Simulation summary

RPBE ΔSCF on r2SCAN+rVV10 geometries gives a Cl atom (bonded to 3 Mo of the surface) of adsorbed atomic Cl on half-monolayer (2×1) phase of O in triply coordinated sites on Mo(110) (at a coverage of 0.89/nm²) a core-level Cl 2p3/2 binding energy (from the Fermi level, calibrated to one measured line) of 198.95 eV.
transition-state theory with Eckart tunneling on PW6B95-D3(BJ)//ωB97X-D3(BJ) predicts that the protolytic elimination of HCl from SiHCl$_3$ + HN(CH$_3$)$_2$ to form SiHCl$_2$N(CH$_3$)$_2$ in the gas phase (remark: the same calculation in ωB97M-V missed its lab check on rates) has a log10 of the rate constant in cm³ molecule⁻¹ s⁻¹ (100 °C, high-pressure limit) of -18.2, a log10 of the rate constant in cm³ molecule⁻¹ s⁻¹ (200 °C, high-pressure limit) of -17.4, a log10 of the rate constant in cm³ molecule⁻¹ s⁻¹ (300 °C, high-pressure limit) of -17.0 and a log10 of the rate constant in cm³ molecule⁻¹ s⁻¹ (400 °C, high-pressure limit) of -16.6.
r2SCAN+rVV10 predicts that a reconstructed, initially clean β-Ga$_2$O$_3$(010) slab with 2 Cl substituted for each of 7.3 O atoms per nm² (1.37 nm² surface cell) (remark: a rebuilt layer, which a real surface needn't reach) has a shift of the vacuum level from the unmodified surface (against the potential deep in the slab) of 0.56 eV.
HSE06 ΔSCF on r2SCAN+rVV10 geometries gives an F atom (bonded to Si of the surface; one of 2 alike) of reacted NF3 (split into FN (on Si) and 2 × F (on Si)) on Si(100)-(2×1) with the dangling bond of every dimer atom saturated by one H (at a coverage of 0.85/nm²) (remark: not checked against measurements; other products may be lower) a core-level F 1s binding-energy shift (relative to F bonded to N in gaseous NF3) of -3.98 eV.
rev-vdW-DF2 predicts that cyclo[CH2CH2CHCHCH] adsorbed on Ni/Si-terminated NiSi(111) has a net Bader charge on the adsorbate of -1.72 e, a work function change on adsorption (one adsorbate per 1.16 nm²) of -0.50 eV and a highest harmonic wavenumber of the adsorbate of 2982 cm-1.
PBEsol predicts that magnesium at the Σ5 (310)[001] symmetric tilt grain boundary in fcc aluminum (Γ = 1/1.01 atoms/nm²) (remark: only its sign in r2SCAN was checked against measurements) has a Rice-Wang change in the work of separation per solute atom (negative if embrittling) (solute at its most stable site on either fracture surface) of 0.10 eV.
r2SCAN on r2SCAN+rVV10 geometries predicts that a Cl atom (bonded to Si of the surface) of reacted HfCl4 (split into Cl3Hf (on O) and Cl (on Si)) on a-SiO$_2$ with CH$_3$ bonded to surface Si at 4.1 groups/nm² (at a coverage of 0.69/nm²) (remark: one small patch, and a learned potential made the glass; other products may be lower) has a Bader charge of Cl (ground state) of -0.76 e, a Bader charge of Cl (with the core hole, counting its charge) of 0.03 e and an adsorbate's gain of Bader electrons with the core hole (which overstates the charge transfer) of 0.18.
HSE06 (partly with r2SCAN force constants) + T-matrix and Boltzmann transport predicts that the H$_{O}$ defect in bromellite (BeO) (charge state +1, free-carrier scattering neglected, defect concentration 1 × 10²⁰ cm⁻³, directionally averaged) (remark: the same calculation in r2SCAN missed its lab check on dopants that give free carriers; the defect's scattering is probably a little low) has a reduction of the lattice thermal conductivity at 300 K of 47 % and an added thermal resistivity at 300 K of 2.3 m K/kW.
transition-state theory on r2SCAN+rVV10 predicts that the reaction [C6H17N2Si]* + Hf(NMe2)4 → NMe2* + [C6H17N2Si]Hf(NMe2)3* (Hf(NMe2)4 = tetrakis(dimethylamido)hafnium) at a full inhibitor layer of bis(dimethylamino)dimethylsilane (bound by SiMe2(NMe2)2 → SiC6H17N2* + ½ H2; 0.7 per nm²) on clean (0001) surface of cobalt (10 Pa gas pressure, 1.47 nm² cell) (remark: not checked against measurements; from a constrained structure, not a true saddle; the final products' energy is unknown; with estimated vibrations) has a log10 of the net rate per site in s⁻¹, ignoring competing reactions (150 °C) of -20.0, a log10 of the net rate per site in s⁻¹, ignoring competing reactions (250 °C) of -14.9 and a log10 of the net rate per site in s⁻¹, ignoring competing reactions (350 °C) of -13.3.
r2SCAN+rVV10 predicts that a short-circuited Al(111)/wurtzite Al$_{0.67}$Sc$_{0.33}$N(0001)/Al(111) capacitor (8 cation planes thick, ordered alloy with zigzag chains of the rarer cation, fcc Al strained to fit the film, abrupt single-domain model, with 1/3 N removed for each outermost cation at its top interface, polarized toward the top interface, planes counted from the interface that the polarization points away from) (remark: not checked against measurements; an electrode reconstructed) has a mean cation Bader charge in cation plane 1 of 2.22 e, a mean cation Bader charge in cation plane 2 of 2.23 e, a mean cation Bader charge in cation plane 3 of 2.22 e, a mean cation Bader charge in cation plane 4 of 2.23 e, a mean cation Bader charge in cation plane 5 of 2.23 e and a mean cation Bader charge in cation plane 6 of 2.22 e.
ωB97M-V//ωB97X-D3(BJ) gives the gas-phase electron-impact dissociative ionization e + ZnH(OH) → ZnH⁺ + OH + 2e (remark: not checked against measurements) a thermochemical threshold energy at 0 K of 12.16 eV.
scalar-relativistic CCSD(T) predicts that a two-atom system of uncharged Cu and Ge in free space (zero of energy at infinitely separated atoms, lowest electronic state obtained) (remark: not checked against measurements) has an interaction energy (0.9 Å apart) of 166.4 eV, an interaction energy (1 Å apart) of 97.10 eV, an interaction energy (1.1 Å apart) of 57.77 eV, an interaction energy (1.2 Å apart) of 34.91 eV, an interaction energy (1.3 Å apart) of 21.14 eV and an interaction energy (1.4 Å apart) of 12.61 eV.